{"formula": "ZrAgAl", "case": "(100)-oriented film, around 11 Å in thickness", "xc": "r2SCAN", "work function [eV]": 3.77}
{"formula": "MgTaGe", "sg": "P4/nmm", "xc": "r2SCAN", "lattice constant a [Å]": 3.986, "lattice constant c [Å]": 7.008, "density [g/cm³]": 8.286, "mean distance to the nearest neighbour [Å]": 2.734, "shortest distance between two atoms [Å]": 2.730}
{"formula": "Pt8Ge", "sg": "I4/mmm", "case": "(100) slab, 8.3 Å thick layer", "xc": "HSE06", "work function [eV]": 5.15}
{"formula": "Ti5Sn3", "sg": "P6_3/mcm", "case": "Zr-for-Ti substitution (15-fold site), site fraction 1/20", "xc": "PBEsol", "density of states within about 0.4 eV of the Fermi level [states/eV per atom]": 0.901}
{"formula": "Pt3Cu5", "sg": "R-3m", "case": "neutral Pt-on-Cu antisite (site 2 of 3), 32-atom cell, Cu-rich", "xc": "HSE06", "remark": "doubtful: it includes the strain energy of another functional's geometry", "formation energy [eV]": 0.09}
{"formula": "CaYPd4Al2", "sg": "P-6m2", "case": "(11-20) slab, 8.6 Å thick layer", "xc": "r2SCAN+D3(BJ)", "density of states within about 0.2 eV of the Fermi level [states/eV per atom]": 0.492}
{"formula": "FeCo2NiPd", "sg": "P-1", "xc": "EAM (force field)", "bulk modulus [GPa]": 160}
{"formula": "W2Se3Te", "sg": "P2/m", "case": "2D form, layer count 2", "xc": "r2SCAN+D3(BJ)", "hole mass (harmonic mean over directions) [m_e]": 0.992}
{"formula": "MnCoNi6", "sg": "C2/m", "xc": "r2SCAN", "density of states within about 0.4 eV of the Fermi level [states/eV per atom]": 0.842, "spin polarisation near the Fermi level [%]": -63.53, "largest spin moment on one atom [μB]": 3.607}
{"formula": "HfNb3O6", "sg": "R-3", "case": "La-for-Hf substitution, site fraction 1/4", "xc": "r2SCAN+D3(BJ)-ATM", "calculated widest gap near the Fermi level [eV]": 1.079, "calculated gap between filled and empty levels [eV]": 0.157}
{"formula": "AlP (aluminium phosphide)", "sg": "P4_2/mnm", "case": "(001) slab, 11.7 Å thick layer", "xc": "HSE06", "electron affinity [eV]": 3.54}
{"formula": "In3Ga3Al4P6Sb4", "sg": "Cm", "xc": "SCAN", "remark": "doubtful: it includes the strain energy of another functional's geometry", "formation energy [eV per atom]": -0.29}
{"formula": "beta-mercury tetraborate", "case": "neutral vacancy on the Hg sublattice, 48 atoms/cell", "xc": "LDA", "net spin moment of the cell [μB]": 2, "largest spin moment on one atom [μB]": 0.311}
{"formula": "Sc5As2Se2", "sg": "Cmce", "case": "Lu-for-Sc substitution (next to 4 As and 2 Se), site fraction 1/20", "xc": "r2SCAN+SOC", "density of states within about 0.4 eV of the Fermi level [states/eV per atom]": 0.751}
{"formula": "TiS2 (titanium(IV) sulfide)", "sg": "I4_1/amd", "xc": "r2SCAN", "lattice constant a [Å]": 6.947, "lattice constant c [Å]": 9.782}
{"formula": "Sc4Ir2Rh", "sg": "R-3m", "case": "(0001) slab, 21.9 Å thick layer", "xc": "PBEsol", "density of states within about 0.2 eV of the Fermi level [states/eV per atom]": 0.530}